{"formula": "GaNbC2", "sg": "P63mc", "xc": "PET-OMat-S (machine-learned potential)", "incompressibility [GPa]": 146}
{"formula": "cubic SrSnO3", "sg": "Pm-3m", "xc": "PBE", "remark": "doubtful", "directional harmonic mean hole mass ⟨1/mh*⟩⁻¹ [mₑ]": 1.033}
{"formula": "MgFeO2", "sg": "Pmmm", "case": "+1% biaxial (001) strain at constant perpendicular cell length", "xc": "r2SCAN", "remark": "doubtful: the gap is so narrow that the bands may be crossed or inverted", "calculated band-gap energy [eV]": 0.10}
{"formula": "Mn2MgB2", "sg": "Cmmm", "xc": "PBEsol", "heat of formation [eV atom⁻¹]": -0.34}
{"formula": "Cu2SnGeO4", "sg": "P-3m1", "xc": "MACE-MPA-0 (machine-learned potential)", "remark": "without LO-TO splitting", "highest optical phonon frequency at Γ [cm-1]": 610}
{"formula": "anti-Ruddlesden-Popper Ca4Sb2O", "sg": "I4/mmm", "case": "-0.8% biaxial strain in the (001) plane", "xc": "GLLB-SC", "directional harmonic mean hole mass ⟨1/mh*⟩⁻¹ [mₑ]": 0.317}
{"formula": "ScAlN2", "sg": "R-3m", "xc": "LDA", "total (electronic + ionic) dielectric constant": 30.7}
{"formula": "NbP", "sg": "P-6m2", "xc": "PBEsol", "heat of formation [eV atom⁻¹]": -1.09}
{"formula": "WC-type HfS", "sg": "P-6m2", "xc": "PBE", "cell parameter a [Å]": 3.392, "c lattice constant [Å]": 3.446, "crystal density [g/cm^3]": 10.18, "⟨dNN⟩ [Å]": 2.609, "shortest Hf–X distance (X any atom) [Å]": 2.609, "measured": "a = 3.375, c = 3.435 Å (hexagonal)"}
{"formula": "ordered Ba0.5Sr0.5WO4", "sg": "I-4", "xc": "LAK", "remark": "doubtful", "electron effective mass [mₑ]": 2.05}
{"formula": "PtAg3", "sg": "Pm-3m", "xc": "EAM (force field)", "atomic volume [Å³/atom]": 15.9}
{"formula": "ordered Sn0.25Si0.75O2", "sg": "Pmm2", "case": "uniaxially strained by -2% along [001]", "xc": "rigid-ion Morse (force field)", "atomic volume [Å³/atom]": 9.2}
{"formula": "GeSi2O6", "sg": "C222", "case": "at 3 GPa", "xc": "PBEsol", "atomic volume [Å³/atom]": 14.3}
{"formula": "PbCdTe2", "sg": "R-3m", "case": "uniaxially strained by -1.2% along [0001]", "xc": "PBEsol", "average DOS within approximately ±0.2 eV of the Fermi level [states/eV per atom]": 0.113}
{"formula": "In3NPAs", "sg": "P3m1", "xc": "revPBE", "average DOS within approximately ±0.2 eV of the Fermi level [states/eV per atom]": 0.117}
{"formula": "AuCuSn2", "sg": "P-3m1", "case": "-3% uniaxial strain along [0001]", "xc": "LDA (VWN)", "average DOS within approximately ±0.2 eV of the Fermi level [states/eV per atom]": 0.319, "mean Fermi velocity ⟨vF⟩ [10⁵ m/s]": 11.44}
{"formula": "ordered Zn2Ge0.5Si0.5O4", "sg": "I-4", "xc": "mBJ", "electron effective mass [mₑ]": 0.41}
{"formula": "ZrS2", "case": "2D sheet", "xc": "PBE", "cell parameter a [Å]": 3.679, "⟨dNN⟩ [Å]": 2.571, "height difference Δz between the highest and lowest atoms [Å]": 2.897, "smallest first-neighbour distance of zirconium [Å]": 2.571, "distance from Zr to its farthest first-shell neighbor [Å]": 2.571}
{"formula": "ordered GeSe0.5Te0.5", "sg": "R-3m", "xc": "PBE", "cell parameter a [Å]": 4.131, "c lattice constant [Å]": 20.18, "crystal density [g/cm^3]": 5.875, "⟨dNN⟩ [Å]": 2.888}
{"formula": "MnFeGa", "sg": "P63/mmc", "xc": "MACE-MPA-0 (machine-learned potential)", "heat of formation [eV atom⁻¹]": -0.08}
{"formula": "B2 TiRu", "sg": "Pm-3m", "xc": "optB88-vdW", "elastic constant C44 [GPa]": 84.87, "ν_VRH": 0.292, "longitudinal sound velocity vl (polycrystalline) [km s⁻¹]": 6.532, "speed of sound (shear waves, polycrystal) [km s⁻¹]": 3.540, "θD^el [K]": 481.6}
{"formula": "CSi5", "sg": "P3m1", "case": "at 3 gigapascals", "xc": "revTPSS", "average DOS within approximately ±0.2 eV of the Fermi level [states/eV per atom]": 0.144}
{"formula": "Mg2TiSiO6", "sg": "Cm", "xc": "MACE-MPA-0+D3(BJ) (machine-learned potential)", "lowest zone-center optical phonon frequency (negative if imaginary) [cm-1]": 136.9}
{"formula": "ordered Mg0.4Hg0.6S", "sg": "Imm2", "xc": "SevenNet-l3i5 (machine-learned potential)", "incompressibility [GPa]": 47}
{"formula": "ordered Cd0.5Hg0.5S", "sg": "P-4m2", "case": "at the lattice parameters of CdHgSe2", "xc": "PBEsol", "remark": "doubtful: the gap is so narrow that the bands may be crossed or inverted", "calculated band-gap energy [eV]": 0.03}
{"formula": "H2CdGeO4", "sg": "Pm", "case": "(001) biaxial strain, ε = -0.5%", "xc": "HSE06@PBE", "calculated Eg^dir [eV]": 3.168}
{"formula": "Ca2NH", "sg": "P-6m2", "case": "at 6 gigapascals", "xc": "HSE06@PBE", "calculated band-gap energy [eV]": 2.35}
{"formula": "ordered Nb0.25Ta0.75", "sg": "Cmmm", "case": "at the lattice parameters of NbW3", "xc": "WC", "average DOS within approximately ±0.2 eV of the Fermi level [states/eV per atom]": 1.262, "mean Fermi velocity ⟨vF⟩ [10⁵ m/s]": 5.010}
{"formula": "TiMoS4", "sg": "P-6m2", "xc": "LDA", "incompressibility [GPa]": 64}
{"formula": "In2SeS", "sg": "R3m", "xc": "SevenNet-l3i5+D3(BJ) (machine-learned potential)", "G_Hill [GPa]": 12.06, "aggregate Young's modulus Y (VRH) [GPa]": 32.08, "elastic constant C11 [GPa]": 68.24, "elastic constant C12 [GPa]": 34.86, "elastic constant C13 [GPa]": 13.48, "elastic constant C33 [GPa]": 41.35}
{"formula": "ordered PbHf0.5Ti0.5O3", "sg": "P4mm", "case": "+1.6% biaxial (001) strain at constant perpendicular cell length", "xc": "PBEsol", "calculated band-gap energy [eV]": 1.72}
{"formula": "rock salt BaS", "case": "+1.5% biaxial (001) strain at constant perpendicular cell length", "xc": "r2SCAN", "remark": "doubtful", "electron effective mass [mₑ]": 0.44}